monoclinic NdH2O2Cl (space group No. 11) | HSE06 | calculated largest gap near EF 5.479 eV | calculated occupied-unoccupied gap 5.479 eV | largest atomic spin magnetic moment 2.905 Bohr magnetons
rhombohedral Ga4InN2As3 (space group No. 160) | LDA (remark: doubtful: it includes the strain energy of another functional's geometry) | formation energy -0.14 eV/atom
Sc3RhCo2 (space group P4/mmm), (110) surface, 8.8 Å film | PBEsol | specific surface energy 1.92 J m-2
orthorhombic ordered Zr0.5Ti0.5V2N (space group No. 74) | PBEsol+DMFT | calculated energy band gap 0.00 eV
tetragonal SnGa2ZnN4 (space group No. 82), neutral tin antisite on the zinc site, 40-atom supercell, elemental reference states | LDA (remark: doubtful: it includes the strain energy of another functional's geometry) | energy of formation 3.02 eV
Cu5Si (space group P-62m) | r2SCAN | density of electronic states g(E) within roughly 0.4 eV on either side of the Fermi level 0.312 states/eV per atom
trigonal NiPdCo (space group No. 156) | BEEF-vdW (remark: doubtful: it includes the strain energy of another functional's geometry) | formation energy 0.09 eV/atom
tetragonal Al3Ga4ZnCa2 (space group No. 115), neutral missing calcium atom, 30-atom supercell, elemental reference states | r²SCAN+D3(BJ)-ATM (remark: doubtful: it includes the strain energy of another functional's geometry) | energy of formation 2.81 eV
Bi3SbS3Te3 (space group Cm) | rVV10 | unit-cell parameter a 7.373 angstrom | lattice constant b 4.258 angstrom | cell length c 19.72 angstrom
SrMnRhGe2 (space group I-4m2), (100) surface, 6.2 Å film | r2SCAN (remark: doubtful: it includes the strain energy of another functional's geometry) | specific surface energy 1.22 J m-2
tetragonal La2AsTe (space group No. 123), (110) slab, 9.4 Å thick layer | vdW-DF2 (remark: doubtful) | density of electronic states g(E) within roughly 0.2 eV on either side of the Fermi level 0.397 states/eV per atom
rhombohedral BiSr3O6 (space group No. 148), neutral missing strontium atom, 40 atoms/cell | HSE06 | density of electronic states g(E) within roughly 0.4 eV on either side of the Fermi level 0.650 states/eV per atom
trigonal CoLa2Ba (space group No. 164) | HISS | calculated energy band gap 0.00 eV
CoFe3Ta2, thin film exposing the (10-10) face, thickness t ≈ 12 Å (ordered-cell indices) | LDA | total magnetic moment per atom 0.57 μ_B/atom
triclinic Zr4Hf3CN6 (space group No. 1), neutral missing nitrogen atom (site 2 of 6), 28 atoms/cell | r2SCAN | mean outward NN displacement Δr around the defect 0.050 angstrom | maximum host-atom displacement Δr_max 0.077 angstrom
tetragonal CuAsO4 (space group No. 109), (110) slab, 9.0 Å thick layer | v2-sregTM | conduction band minimum below the vacuum level 7.45 eV
hexagonal Zn6Pt3Ba2 (space group No. 189), (10-10) slab, 20.3 Å thick layer | PBEsol | specific surface energy 0.78 J m-2
monoclinic Nb2TiC2 (space group No. 15) | GAM | density of electronic states g(E) within roughly 0.4 eV on either side of the Fermi level 0.520 states/eV per atom
Cd3Zn3Te2S2Se2 (space group Cm) | PET-OMat-S (machine-learned potential) | VRH shear modulus G 19.37 GPa | Hill Young's modulus EH 51.04 GPa | Γ-point frequency of the computational cell's topmost phonon branch 282.3 cm^-1 | E_mix (ref. Cd3Zn3S4Se2 and Cd3Zn3Te4Se2, both Cm) 19.56 meV atom⁻¹ | Hill-averaged Poisson ratio 0.318 | longitudinal sound speed in the polycrystalline material 3.764 km/s
orthorhombic Hg3Ca5 (space group No. 69) | r²SCAN+SOC | density of electronic states g(E) within roughly 0.4 eV on either side of the Fermi level 0.777 states/eV per atom
monoclinic Al7Ag5 (space group No. 6), cadmium substituting for silver (site 1 of 4), site fraction 1/10 | r2SCAN | unit-cell parameter a 6.194 angstrom | lattice constant b 3.919 angstrom | cell length c 8.805 angstrom | average of the 12 shortest interatomic distances from the doping site 2.924 angstrom | change in average atomic volume 1.219 %
hexagonal Al3PtCa2 (space group No. 194), neutral aluminum antisite on the platinum site, 36-atom supercell, elemental reference states | HSE06 (remark: doubtful: it includes the strain energy of another functional's geometry) | energy of formation 2.52 eV
Mg2MnI6 (space group P-31m) | r²SCAN+rVV10 | unit-cell parameter a 7.174 angstrom | cell length c 6.864 angstrom | mass per unit volume 4.695 g/cm³ | mean nearest-neighbour distance 2.908 angstrom | mean I–neighbor distance (3 nearest neighbors) 2.914 angstrom
orthorhombic Ga2Pd2GdSi (space group No. 65) | r2SCAN | volume per atom 17.0 Å³ per atom
GaI2 (space group C2/m), neutral Ga vacancy, 24-atom cell | LDA (remark: doubtful) | net spin magnetic moment per cell 0.357 Bohr magnetons | largest atomic spin magnetic moment 0.037 Bohr magnetons
cubic Mn4TiSc (space group No. 216), zirconium substituting for scandium, site fraction 1/4 | MS0 (remark: doubtful: it includes the strain energy of another functional's geometry) | substitutional energy -0.37 eV
cubic VGe (space group No. 198), (001) slab, 9.6 Å thick layer | WC (remark: doubtful: it includes the strain energy of another functional's geometry) | specific surface energy 1.84 J m-2
monoclinic ordered In0.6Ga0.4P0.4As0.6 (space group No. 8) | HISS | electron effective mass m* 0.07 mₑ
trigonal La3Sb2S (space group No. 164), (10-10) slab, 15.3 Å thick layer | PBEsol | density of electronic states g(E) within roughly 0.2 eV on either side of the Fermi level 0.453 states/eV per atom
trigonal ordered Cd0.5Hg0.5S (space group No. 156), (11-20) slab, 10.4 Å thick layer | HSE06 | conduction band minimum below the vacuum level 4.21 eV
BaZnO2 (space group Pna21), (100) surface, 6.3 Å film | GAM (remark: doubtful: it includes the strain energy of another functional's geometry) | specific surface energy 0.32 J m-2
trigonal Cs3ClBr2 (space group No. 164), (10-10) slab, 17.4 Å thick layer | HSE06 | specific surface energy 0.22 J m-2